DFT results

Formula & Space group & System & Theory & Calculated band gap [eV] \\
\hline
Na$_{2}$Li$_{2}$SrP$_{2}$ & R-3m & (11-20) facet, film 11.1 angstroms in thickness & HSE06 & 1.54 \\